DFT results

Compound; Case; Method; Remark; Result
low-cristobalite SiO2(101) carrying 4.9 single (Q³) SiOH groups per 100 Å²; "reaction Zn-O-H* + SiH(NMe2)3 → Zn-O-SiH(NMe2)2* + HNMe2 (next cycle's ligand exchange; following O-H* + ZnMe2 → O-ZnMe* + CH4 and then O-ZnMe* + H2O → O-Zn(OH)* + CH4; the grafted Zn is bonded to one O and one OH of the surface), 1.63 nm² supercell"; r2SCAN+rVV10; "other bonds change too; the reference surface relaxed to a lower form"; ΔZPE (adsorbed reactants → transition state) 0.11 eV
Si(110), with one F on each top Si atom; "etch step F2(g) → F (on the site's own Si and its neighbour Si) + F (on the site's own Si), with the surface's Si-Si parted (the first reaction of F2 near the Si-Si back bond of (*Si)(*SiF)SiF2; once the site has reacted with 1 F2), 1.25 nm² cell"; r2SCAN+rVV10; -; "ZPE correction to Ea (adsorbed state → TS) -0.02 eV; ZPE correction to ETS (referenced to the separated reactants) 0.00 eV; ZPE(adsorbed reactant state) − ZPE(separated reactants) 0.02 eV; zero-point energy correction to the reaction energy relative to the separated reactants 0.09 eV"
otherwise clean (10-10)-oriented GaN surface; reaction H* + H* → H2(g) (recombinative desorption) at two bonded surface atoms (Sc-H and N-H), 1.32 nm² surface cell; r2SCAN+rVV10; -; "ZPE contribution to the activation energy -0.07 eV; ΔE_ZPE of the reaction, with the products at infinite separation -0.16 eV"
aminated monoclinic-phase HfO2(001) whose surface holds 3.8 bridging NH2 and 3.8 bridging OH per nm²; etch step *Hf + *OH + HI(g) → *Hf-I + H2O(g) (HI turning OH into H2O), 1.06 nm² surface cell; r2SCAN+rVV10; "the path doesn't form the gaseous product; the surface is metastable, as it has a lower form"; "ΔZPE of activation from the adsorbed state -0.03 eV; ZPE(TS) − ZPE(separated reactants) 0.00 eV"
Pd(111) bearing 3.8 terrace Cl per nm²; etch step *PdCl + *Cl → PdCl2(g) (the Pd is an adatom, and takes Cl from the terrace), 1.05 nm² surface cell; r2SCAN+rVV10; "r2SCAN+rVV10's magnetism here may be an artefact; the saddle may be that of another motion"; zero-point-energy contribution to the activation barrier 0.00 eV
Ge(001)-(2×1), bare except at the reaction site; reaction F* + H* → HF(g) (recombinative desorption) at neighbouring atoms of two dimers in one row (Ge-F and Sn-H), 2.56 nm² surface cell; r2SCAN+rVV10; -; "ZPE contribution to the activation energy -0.07 eV; ΔE_ZPE of the reaction, with the products at infinite separation 0.02 eV"
(100) germanium with a 2×1 dimer reconstruction and every dimer atom singly H-terminated; etch step (*Ge)2(*GeH)GeBr + HCl(g) → (*Ge)2GeBrCl + *GeH2 (HCl breaking the Ge-Ge dimer bond), 1.28 nm² surface cell; r2SCAN+rVV10; -; "ZPE correction to Ea (adsorbed state → TS) -0.08 eV; ZPE correction to ETS (referenced to the separated reactants) -0.05 eV; ZPE(adsorbed reactant state) − ZPE(separated reactants) 0.03 eV; zero-point energy correction to the reaction energy relative to the separated reactants 0.04 eV"
bare Au(111) facet; reaction CoCp(CO)2 → Co(C5H5)(CO)* + CO* (dissociative adsorption), 1.16 nm² surface cell; r2SCAN+rVV10; -; "zero-point vibrational energy (ZPVE) correction to the barrier height, measured from the adsorbed state -0.05 eV; zero-point correction to ETS, with the separated reactants as the zero of energy -0.07 eV; change in the pre-reaction adsorption energy on including ZPE -0.01 eV; ZPE correction to the reaction energy, separated reactants → product -0.06 eV"
amorphous Si2N2O surface with 1.7 NH2/nm², 3.4 OH/nm² and 3.4 NH/nm²; etch step (*N)(*O)2Si(NH2) + HF(g) + NH3(g) → (*N)(*O)SiF(NH2) + *OH + NH3(g) (HF breaking the Si-O back bond, with NH3 as the proton's relay), at the Si atom initially bonded to two O (1.63, 1.64 Å) and two N (1.71, 1.72 Å), 1.63 Å bond cleaved, 1.18 nm² surface cell; r2SCAN+rVV10; "a proton is already shared or passed in the adsorbed state; one patch of a glass that a learned potential made; one site of one small amorphous model; other bonds change too; the saddle covers only a later part of the step; the surface is metastable, as it has a lower form"; ZPE correction to Ea (adsorbed state → TS) -0.01 eV
β-Si3N4(0001) slab with 6.0 NH2 and 6.0 NH surface sites per nm²; reaction N-H* + Ga(NMe2)3 → N-Ga(NMe2)2* + HNMe2 (first ligand exchange), 1.50 nm² supercell; r2SCAN+rVV10; -; "ΔZPE (adsorbed reactants → transition state) -0.11 eV; ΔZPE‡ relative to the separated reactants -0.06 eV; vibrational zero-point contribution to the adsorption energy ΔE_ads in the pre-reaction complex 0.05 eV; ZPE contribution to ΔE_rxn (separated products relative to separated reactants) 0.01 eV"
amorphous Al2O3 with 7.2 F/nm²; ligand transfer F* + SiCl(CH3)3 → Cl* + SiF(CH3)3, which hands Cl to a top Al atom (originally bonded to 2 O and 2 F), 1.11 nm² surface cell; r2SCAN+rVV10; "one patch of a glass that a learned potential made; the surface is metastable, as it has a lower form"; "ΔZPE of activation from the adsorbed state 0.00 eV; ZPE(TS) − ZPE(separated reactants) 0.04 eV; ZPE contribution to the adsorption energy of the unreacted adsorbed state 0.04 eV; ZPVE correction to ΔE_rxn (separated products relative to separated reactants) 0.00 eV"
clean NiO(100) surface; etch step NF3(g) → F (on 1 Ni) + NF2 (on 1 Ni) (NF3 breaking its N-F bond), 1.38 nm² surface cell; r2SCAN+rVV10; no Hubbard U; "ΔZPE of activation from the adsorbed state -0.05 eV; ZPE(TS) − ZPE(separated reactants) -0.02 eV; ZPE contribution to the adsorption energy of the unreacted adsorbed state 0.03 eV; ZPE correction to the reaction energy (separated reactants → product) -0.02 eV"
fluorinated rutile-phase GeO2(110) carrying 5.6 on-top F and 5.6 bridging F per nm²; etch step *GeF + HF(g) → *GeF-F + H (on 1 O) (HF splitting its H-F bond), 1.07 nm² surface cell; r2SCAN+rVV10; "other bonds change too; sensitive to the slab's thickness"; "ZPE correction to Ea (adsorbed state → TS) -0.02 eV; ZPE correction to ETS (referenced to the separated reactants) 0.03 eV; zero-point energy correction to the reaction energy relative to the separated reactants 0.12 eV"
otherwise clean InSb(110); reaction Cl* + H* → HCl(g) (recombinative desorption) at two bonded surface atoms (In-Cl and Sb-H), 1.80 nm² cell; r2SCAN+rVV10; -; "ZPE contribution to the activation energy -0.09 eV; ΔE_ZPE of the reaction, with the products at infinite separation -0.02 eV"
bare Si0.5Ge0.5(100) with buckled dimers (p(2×2)); "etch step (*Ge)(*GeF)(*Si)SiF → (*Ge)(*Si)SiF2 + *Ge (F moving from its neighbour; once the site has reacted with 1 F2), 1.22 nm² surface cell"; r2SCAN+rVV10; one random arrangement of the alloy; "zero-point vibrational energy correction to the barrier -0.02 eV; zero-point correction to the reaction energy 0.00 eV"
clean (10-10) AlN; "reaction N2H4(g) → N2H3* + H* (dissociative adsorption; N2H3 goes to the Al atom and H to the N atom) at two top atoms that face each other across a trough (bare Al and bare N), 1.23 nm² supercell"; r2SCAN+rVV10; -; "ΔZPE (adsorbed reactants → transition state) -0.11 eV; ΔZPE‡ relative to the separated reactants -0.04 eV; vibrational zero-point contribution to the adsorption energy ΔE_ads in the pre-reaction complex 0.07 eV; ZPE correction to the reaction energy, separated reactants to product 0.05 eV"
rutile-structured SnO2(110) after surface fluorination to 9.3 F/nm²; ligand transfer F* + HBr → Br* + HF, which hands Br to a top Sn atom (originally bonded to 5 O and 1 F), 1.29 nm² surface cell; r2SCAN+rVV10; sensitive to the slab's thickness; "ΔZPE of activation from the adsorbed state -0.02 eV; ZPE(TS) − ZPE(separated reactants) 0.01 eV; ZPE contribution to the adsorption energy of the unreacted adsorbed state 0.03 eV; ZPVE correction to ΔE_rxn (separated products relative to separated reactants) 0.05 eV"
HfF4(100); "ligand transfer F* + BCl3 → Cl* + BFCl2, which hands Cl to a top Hf atom (originally bonded to 6 F; already with 2 Cl in place of as many F), 1.52 nm² surface cell"; r2SCAN+rVV10; other bonds change too; "ΔZPE of activation from the adsorbed state -0.01 eV; ZPE(TS) − ZPE(separated reactants) 0.01 eV; ZPVE correction to ΔE_rxn (separated products relative to separated reactants) 0.02 eV"
Ta(110) bearing 0.8 terrace Cl per nm²; etch step *TaOCl2 + *Cl → TaOCl3(g) (the Ta is an adatom, and takes Cl from the terrace), 1.23 nm² surface cell; r2SCAN+rVV10; -; "zero-point-energy contribution to the activation barrier -0.02 eV; ZPE(separated products) − ZPE(reactants) -0.01 eV"
adsorbate-free m-ZrO2(-111); ligand transfer O* + COCl2 → O-COCl* + Cl*, which hands Cl to a top Zr atom (originally bonded to 6 O), 1.33 nm² surface cell; r2SCAN+rVV10; -; "ΔZPE of activation from the adsorbed state -0.02 eV; ZPE(TS) − ZPE(separated reactants) 0.02 eV; ZPE contribution to the adsorption energy of the unreacted adsorbed state 0.03 eV; ZPE correction to the reaction energy (separated reactants → product) 0.08 eV"
bare Al(111) facet; reaction SiHMe3 → SiMe3* + H* (dissociative adsorption), 1.10 nm² surface cell; r2SCAN+rVV10; -; "zero-point vibrational energy (ZPVE) correction to the barrier height, measured from the adsorbed state -0.10 eV; zero-point correction to ETS, with the separated reactants as the zero of energy -0.10 eV; change in the pre-reaction adsorption energy on including ZPE 0.01 eV; ZPE correction to the reaction energy, separated reactants → product -0.05 eV"